MoW5C3Si3 [P31m] was studied in SCAN (remark: doubtful: it includes the strain energy of another functional's geometry), where its alloy formation enthalpy from the P-6m2 parent compounds Mo2CSi and W2CSi equals -2.514 meV atom⁻¹.